First-principles data

crystal	space group	system	functional	result
GdMgZn₂	Fm3̄m	Mössbauer signal from 155Gd nuclei	DFT (r2SCAN)	gadolinium isomer shift δIS (rel. to source in SmPd₃ matrix) 0.44 mm/s; quadrupole coupling eQV_zz at the Gd site -0.29 mm/s; principal EFG component Vzz at the Gd site -0.65 ×10²¹ V/m²; asymmetry parameter of the electric field gradient at Gd 0.00
Au2CuAl	Cm	-	DFT (r2SCAN)	ε′(633 nm) -14; imaginary permittivity ε″ at 633 nm 15
BaCaNiF₆	P3̄1c	-	r2SCAN+U	average QTAIM atomic volume of Ba 26.5 Å^3; average QTAIM atomic volume of Ca 11.7 Å^3; average QTAIM atomic volume of Ni 8.9 Å^3; average QTAIM atomic volume of F 16.9 Å^3
CsMgMoF₆	Imma	-	hybrid DFT (HSE06)	largest magnitude of the magnetisation integrated over one Mo-centred atomic sphere 1.73 μ_B
Pd6GaGe	P4/mmm	-	DFT (r2SCAN)	ΔEf -0.4 eV/atom
RhGa₂Al	Cmcm	-	DFT (r2SCAN)	per-atom electron population of the occupied Al(3p) states 1.8; occupied Al 3p band centre relative to EF -4.64 eV
C₁₆H₁₄N₂O₁₀	P1̄	-	r2SCAN+rVV10	valence-band separation Ev1 − Ev2 0.44 eV
Sr₈Sn₂Si	C2/m	-	DFT (r2SCAN)	volume 39 Å^3/atom
SrAg₂GeSe₄	I222	-	r2SCAN+rVV10 shifted to the HSE06 gap	theoretical optical absorption onset relative to Eg 1.22 eV; absorption threshold for vertical transitions at α = 10 μm⁻¹ 2.79 eV; optical absorption coefficient for vertical transitions at a wavelength of 589 nm 1.4 per μm; η_max of an ideal 0.5 μm thick solar cell (direct transitions only) 10.2 %
EuFe4P12	Im-3	-	DFT (r2SCAN)	CIELAB lightness L* 72; CIELAB a* -1; colour coordinate b* -3; C* (CIELAB color) 3
LaRh2Ga9	P6/mmm	-	DFT (r2SCAN)	hyperbolic bandwidth 0.00 eV; average interband ε₂ between 800 and 2500 nm 34
Y₂Ag₇	Cmcm	-	DFT (r2SCAN)	average Y Bader charge 1.70 e; average Ag Bader charge -0.49 e
SrY₂Sn₂	P4/mbm	-	DFT (r2SCAN)	magnetization M 0.0 Bohr magnetons per atom
La₂Ag₄Ga₃Sn	P4̄m2	-	DFT (r2SCAN)	ΔEf -0.4 eV/atom
C11H14N2O3	P1	-	r2SCAN+rVV10	average QTAIM atomic volume of C 9.5 Å^3; average QTAIM atomic volume of H 6.1 Å^3; average QTAIM atomic volume of O 14.7 Å^3; average QTAIM atomic volume of N 13.2 Å^3
CaAg₂Sn	Pmmn	-	DFT (r2SCAN)	reflectance at a wavelength of 450 nm 62 %; reflectance at a wavelength of 550 nm 64 %; reflectance at a wavelength of 633 nm 66 %; reflectance at a wavelength of 650 nm 66 %
CrMnIr2	P4/mmm	-	DFT (r2SCAN)	bare plasma frequency ωpl 5.43 eV; √⟨v_F²⟩ 4.48 ×10⁵ m/s; bulk resistivity × electron mean free path 8.44 ×10⁻¹⁶ Ω m²; lowest Drude plasma frequency 4.86 eV; Drude plasma energy (maximum over directions) 5.69 eV; product of resistivity and electron mean free path along the most favourable axis 7.92 ×10⁻¹⁶ Ω m²
NaErO₂	R3̄m	-	r2SCAN shifted to the HSE06 gap	refractive index n (λ → ∞) 1.80; high-frequency dielectric constant ε∞ 3.24; n(589 nm) 1.83; optical birefringence (λ → ∞) 0.088; 589 nm birefringence 0.093; Abbe's number 43
CrPd₂Cu	P4/mmm	-	DFT (r2SCAN)	logarithmic volume derivative of the magnetic moment 0.47; inverse volume compressibility 158 GPa
Cu₂ZrGa	Fm3̄m	-	DFT (r2SCAN)	ΔEf -0.3 eV/atom
GeV₄Se₄S₄	F4̄3m	-	DFT (r2SCAN)	reflectance at a wavelength of 450 nm 34 %; reflectance at a wavelength of 550 nm 29 %; reflectance at a wavelength of 633 nm 25 %; reflectance at a wavelength of 650 nm 26 %
Cr3MnIr12	P4/mmm	-	DFT (r2SCAN)	density of states at the Fermi level 0.67 per eV per atom
C4H4FN3O	P21/c	-	r2SCAN+rVV10	average QTAIM atomic volume of C 6.6 Å^3; average QTAIM atomic volume of H 3.3 Å^3; average QTAIM atomic volume of O 17.9 Å^3; average QTAIM atomic volume of N 14.7 Å^3; average QTAIM atomic volume of F 14.0 Å^3
C₁₉H₁₆O	Cc	-	hybrid DFT (HSE06)	theoretical band-gap energy 3.1 eV